Calculated properties

| Compound | Symmetry | Method | Remark | Result |
|---|---|---|---|---|
| Hf2Pd2AlBi | I-42d | r2SCAN with spin–orbit coupling | The undoped crystal's own electrons and holes change the coefficient by 10 μV/K or more up to 10¹⁹ per cm³ at 600 K and up to 10²⁰ at 900 K, and the second set's often at heavier doping and lower temperature too. Those values, of which some even have their sign reversed, hang on the gap, and on giving electrons and holes the same relaxation time. HSE06 gives these bands a gap of 0.56 eV | n$_i$(300 K) 6e+15 cm⁻³; n$_i$(600 K) 1.6e+18 cm⁻³; n$_i$(900 K) 1.5e+19 cm⁻³ |
| orthorhombic NbNiTe$_5$ | #63 | HSE06 with spin–orbit coupling | - | n$_i$(300 K) 2.8e+21 cm⁻³; n$_i$(600 K) 2.9e+21 cm⁻³; n$_i$(900 K) 2.9e+21 cm⁻³ |
| orthorhombic Cu$_2$MgSiSe$_2$S$_2$ | #42 | r2SCAN with spin–orbit coupling | - | n$_i$(900 K) 2.5e+15 cm⁻³ |
| HgGeTe | P3m1 | HSE06 with spin–orbit coupling | - | n$_i$(300 K) 1.4e+21 cm⁻³; n$_i$(600 K) 1.4e+21 cm⁻³; n$_i$(900 K) 1.5e+21 cm⁻³ |
| wurtzite cadmium monosulfide | - | r2SCAN with spin–orbit coupling | - | n$_i$(900 K) 1.4e+15 cm⁻³ |
| trigonal SrCd$_2$As$_2$ | #164 | HSE06 with spin–orbit coupling | - | n$_i$(600 K) 2.1e+15 cm⁻³; n$_i$(900 K) 7.7e+16 cm⁻³ |
| Sn5Se7 | C2/m | r2SCAN with spin–orbit coupling | The undoped crystal's own electrons and holes change the coefficient by 10 μV/K or more up to 10²⁰ per cm³ at 300 K, up to 10²¹ at 600 K and up to 10²¹ at 900 K, and the second set's often at heavier doping and lower temperature too. Those values, of which some even have their sign reversed, hang on the overlap, and on giving electrons and holes the same relaxation time. r2SCAN can close a real gap. HSE06 gives these bands no gap | n$_i$(300 K) 2.1e+20 cm⁻³; n$_i$(600 K) 3.1e+20 cm⁻³; n$_i$(900 K) 4.5e+20 cm⁻³ |
| half-Heusler TiIrAs | F-43m | r2SCAN with spin–orbit coupling | The undoped crystal's own electrons and holes change the coefficient by 10 μV/K or more up to 10¹⁸ per cm³ at 900 K, and the second set's often at heavier doping and lower temperature too. Those values hang on the gap, and on giving electrons and holes the same relaxation time. r2SCAN usually makes a gap too narrow. HSE06 gives these bands a gap of 1.42 eV | n$_i$(600 K) 7.5e+15 cm⁻³; n$_i$(900 K) 5e+17 cm⁻³ |
| Hf2ZrNiPd3As4 | Pm | HSE06 with spin–orbit coupling | - | n$_i$(300 K) 2.2e+20 cm⁻³; n$_i$(600 K) 2.6e+20 cm⁻³; n$_i$(900 K) 3.2e+20 cm⁻³ |
| cubic lead diselenide | #205 | HSE06 with spin–orbit coupling | - | n$_i$(300 K) 3.5e+15 cm⁻³; n$_i$(600 K) 3.2e+17 cm⁻³; n$_i$(900 K) 3.1e+18 cm⁻³ |
| tetragonal Ba$_8$Bi$_4$OF$_2$ | #139 | r2SCAN with spin–orbit coupling | The undoped crystal's own electrons and holes change the coefficient by 10 μV/K or more up to 10¹⁹ per cm³ at 300 K, up to 10¹⁹ at 600 K and up to 10²⁰ at 900 K, and the second set's often at heavier doping and lower temperature too. Those values hang on the gap, and on giving electrons and holes the same relaxation time. r2SCAN usually makes a gap too narrow. HSE06 gives these bands a gap of 0.38 eV | n$_i$(300 K) 4.7e+18 cm⁻³; n$_i$(600 K) 1.6e+19 cm⁻³; n$_i$(900 K) 3.2e+19 cm⁻³ |
| monoclinic ordered BaTe$_{0.2}$S$_{0.8}$ | #12 | r2SCAN with spin–orbit coupling | - | n$_i$(900 K) 7.3e+14 cm⁻³ |
| orthorhombic stannous sulfide | #62 | r2SCAN with spin–orbit coupling | The undoped crystal's own electrons and holes change the coefficient by 10 μV/K or more up to 10¹⁸ per cm³ at 900 K, and the second set's often at heavier doping and lower temperature too. Those values hang on the gap, and on giving electrons and holes the same relaxation time. r2SCAN usually makes a gap too narrow. HSE06 gives these bands a gap of 1.17 eV | n$_i$(600 K) 3.5e+15 cm⁻³; n$_i$(900 K) 1.7e+17 cm⁻³ |
| CaBi2O5 | Cmcm | HSE06 with spin–orbit coupling | - | n$_i$(300 K) 4.3e+21 cm⁻³; n$_i$(600 K) 4.3e+21 cm⁻³; n$_i$(900 K) 4.3e+21 cm⁻³ |
| triclinic Ba$_2$Te$_3$ | #2 | r2SCAN with spin–orbit coupling | The undoped crystal's own electrons and holes change the coefficient by 10 μV/K or more up to 10¹⁸ per cm³ at 900 K, and the second set's often at heavier doping and lower temperature too. Those values hang on the gap, and on giving electrons and holes the same relaxation time. r2SCAN usually makes a gap too narrow. HSE06 gives these bands a gap of 1.41 eV | n$_i$(600 K) 5.7e+15 cm⁻³; n$_i$(900 K) 3.3e+17 cm⁻³ |
| tetragonal DyAgTe$_2$ | #113 | r2SCAN with spin–orbit coupling | The undoped crystal's own electrons and holes change the coefficient by 10 μV/K or more up to 10¹⁸ per cm³ at 900 K, and the second set's often at heavier doping and lower temperature too. Those values hang on the gap, and on giving electrons and holes the same relaxation time. r2SCAN usually makes a gap too narrow. In the DFT code and without spin-orbit coupling, HSE06 gives these bands a gap of 1.42 eV | n$_i$(600 K) 2.3e+15 cm⁻³; n$_i$(900 K) 1.4e+17 cm⁻³ |
| Sr4N2S | Cmcm | HSE06 with spin–orbit coupling | - | n$_i$(900 K) 2.3e+16 cm⁻³ |
| Ga4Sb3As | P-43m | HSE06 with spin–orbit coupling | - | n$_i$(300 K) 1.9e+16 cm⁻³; n$_i$(600 K) 7.4e+17 cm⁻³; n$_i$(900 K) 3.3e+18 cm⁻³ |
| monoclinic BiIn$_3$S$_6$ | #11 | r2SCAN with spin–orbit coupling | - | n$_i$(900 K) 1.9e+16 cm⁻³ |
| tetragonal ordered CdTe$_{0.5}$S$_{0.5}$ | #115 | r2SCAN with spin–orbit coupling | The undoped crystal's own electrons and holes change the coefficient by 10 μV/K or more up to 10¹⁸ per cm³ at 900 K, and the second set's often at heavier doping and lower temperature too. Those values hang on the gap, and on giving electrons and holes the same relaxation time. r2SCAN usually makes a gap too narrow. HSE06 gives these bands a gap of 1.15 eV | n$_i$(600 K) 6.3e+15 cm⁻³; n$_i$(900 K) 1.7e+17 cm⁻³ |
| monoclinic stannous iodide | #12 | r2SCAN with spin–orbit coupling | - | n$_i$(900 K) 3.1e+15 cm⁻³ |
| potassium rhodizonate (KC$_3$O$_3$) | - | r2SCAN with spin–orbit coupling | The undoped crystal's own electrons and holes change the coefficient by 10 μV/K or more up to 10¹⁸ per cm³ at 900 K, and the second set's often at heavier doping and lower temperature too. Those values hang on the gap, and on giving electrons and holes the same relaxation time. r2SCAN usually makes a gap too narrow. HSE06 gives these bands a gap of 1.79 eV; The holes are so heavy that they may hop rather than move in bands, which the calculation assumes | n$_i$(900 K) 3.8e+17 cm⁻³ |
| tetragonal palladium monoselenide | #84 | r2SCAN with spin–orbit coupling | The undoped crystal's own electrons and holes change the coefficient by 10 μV/K or more up to 10²⁰ per cm³ at 300 K, up to 10²¹ at 600 K and up to 10²¹ at 900 K, and the second set's often at heavier doping and lower temperature too. Those values, of which some even have their sign reversed, hang on the overlap, and on giving electrons and holes the same relaxation time. r2SCAN can close a real gap. HSE06 gives these bands a gap of 0.29 eV | n$_i$(300 K) 5.8e+19 cm⁻³; n$_i$(600 K) 1e+20 cm⁻³; n$_i$(900 K) 1.8e+20 cm⁻³ |
| monoclinic Na$_2$Cu$_4$S$_3$ | #12 | r2SCAN with spin–orbit coupling | The undoped crystal's own electrons and holes change the coefficient by 10 μV/K or more up to 10¹⁹ per cm³ at 300 K, up to 10²⁰ at 600 K and up to 10²⁰ at 900 K, and the second set's often at heavier doping and lower temperature too. Those values hang on the gap, and on giving electrons and holes the same relaxation time. r2SCAN usually makes a gap too narrow. HSE06 gives these bands a gap of 0.78 eV | n$_i$(300 K) 1.2e+18 cm⁻³; n$_i$(600 K) 1.4e+19 cm⁻³; n$_i$(900 K) 4.5e+19 cm⁻³ |
| hexagonal cadmium monoxide | #186 | HSE06 with spin–orbit coupling | - | n$_i$(600 K) 1.9e+15 cm⁻³; n$_i$(900 K) 1.1e+17 cm⁻³ |
| ullmannite-type IrSbSe | #198 | r2SCAN with spin–orbit coupling | - | n$_i$(900 K) 8.7e+16 cm⁻³ |
| orthorhombic BaLaAuSeS$_2$ | #63 | r2SCAN with spin–orbit coupling | - | n$_i$(900 K) 9.1e+14 cm⁻³ |
| orthorhombic TmPdAs | #62 | DFT-HSE06 | - | n$_i$(300 K) 5.7e+18 cm⁻³; n$_i$(600 K) 2.2e+19 cm⁻³; n$_i$(900 K) 4.7e+19 cm⁻³ |
| orthorhombic BaLaAuTe$_2$Se | #63 | HSE06 with spin–orbit coupling | - | n$_i$(600 K) 8.6e+13 cm⁻³; n$_i$(900 K) 1.4e+16 cm⁻³ |
| monoclinic Cu$_2$GeO$_3$ | #9 | r2SCAN with spin–orbit coupling | The undoped crystal's own electrons and holes change the coefficient by 10 μV/K or more up to 10¹⁸ per cm³ at 300 K, up to 10²⁰ at 600 K and up to 10²¹ at 900 K, and the second set's often at heavier doping and lower temperature too. Those values, of which some even have their sign reversed, hang on the gap, and on giving electrons and holes the same relaxation time. r2SCAN usually makes a gap too narrow. HSE06 gives these bands a gap of 1.53 eV | n$_i$(300 K) 1.9e+17 cm⁻³; n$_i$(600 K) 1.1e+19 cm⁻³; n$_i$(900 K) 5.4e+19 cm⁻³ |
| orthorhombic AuAlTe$_2$ | #72 | HSE06 with spin–orbit coupling | - | n$_i$(900 K) 4.5e+15 cm⁻³ |
| Ba3MgGe2 | Ibam | HSE06 with spin–orbit coupling | - | n$_i$(300 K) 1.6e+15 cm⁻³; n$_i$(600 K) 6.5e+17 cm⁻³; n$_i$(900 K) 7.3e+18 cm⁻³ |